Computed values

At the r²SCAN level, Os migration by the vacancy mechanism in TiSi2 in Cmcm (on Ti's site, paired with a vacancy of Ti, axes a < c < b) shows a QTAIM charge of Os in the ground-state configuration of -1.30 e, an Os magnetic moment in the lowest-energy configuration of 0 Bohr magnetons, a defect-induced volume change upon relaxation, lowest-energy state of -4.9 Å³ and a shortest Os-Si distance in the lowest-energy state of 2.44 Å.

At the r²SCAN level, Os hopping between interstitial positions in NbSi2 (niobium disilicide) in P6_222, No. 180 shows a QTAIM charge of Os in the ground-state configuration of -2.96 e, an Os magnetic moment in the lowest-energy configuration of 0 Bohr magnetons, a defect-induced volume change upon relaxation, lowest-energy state of 22.9 Å³, a shortest Os-Si distance in the lowest-energy state of 2.23 Å and a shortest Os-Nb distance in the lowest-energy state of 2.73 Å.

At the r²SCAN level, Os hopping between interstitial positions in NiSi (nickel monosilicide) in Pnma, No. 62 (lattice parameters b < a < c) shows a Q_B(Os, TS) from Bader charge analysis of -2.13 e, a μ(Os) at the transition state of 0 Bohr magnetons, a transition-state relaxation volume of 25.9 Å³, a minimum Os-Si distance at the transition state of 2.24 Å and a minimum Os-Ni distance at the transition state of 2.47 Å.

At the r²SCAN level, Os migration by the vacancy mechanism in WC in P-6m2 (on C's site, paired with a vacancy of C) shows a Q_B(Os, TS) from Bader charge analysis of -0.98 e, a μ(Os) at the transition state of 0.01 Bohr magnetons, a transition-state relaxation volume of 16.8 Å³, a minimum Os-C distance at the transition state of 2.19 Å and a minimum Os-W distance at the transition state of 2.32 Å.